ordered HgSe0.5Te0.5 in R3m
functional: PET-OMat-S+D3(BJ) (machine-learned potential)
relative energy vs. the P-4m2 polymorph: 4.75 meV per atom

AlTaO4 in C2/c
functional: DFT-PBE
remark: doubtful: it includes the strain energy of another functional's geometry
relative energy vs. the P-4m2 polymorph: -135.0 meV per atom